Computed values

clean molybdenum (110) versus OH-terminated amorphous SiO₂ (4.1 OH/nm²), initial uptake of tricarbonyl(trimethylenemethane)ruthenium after the inhibitor ethanol (100 Pa; a layer with a one-molecule gap in each cell wherever it stays), partial pressure of the precursor: 10 Pa | transition-state theory on optB88-vdW//r2SCAN+rVV10 (no better than guessing on published processes) (remark: r2SCAN+rVV10 missed its lab check on sticking probabilities; first steps on ideal surfaces, not a film's selectivity; one patch of a glass that a learned potential made; the limits are for a further step that takes 1 s or no time; the reference surface relaxed to a lower form; the slab has a lower form; this approach missed its lab check on selectivity; uptake on Mo(110) is rough) | minimum log10 ratio of the uptake rate on Mo(110) to that on SiO₂ at 250 °C: -6.4 | minimum log10 ratio of the uptake rate on Mo(110) to that on SiO₂ at 350 °C: -5.3 | maximum log10 ratio of uptake rates, Mo(110) over SiO₂, at 250 °C (upper bound): -4.2 | maximum log10 ratio of uptake rates, Mo(110) over SiO₂, at 350 °C (upper bound): -1.4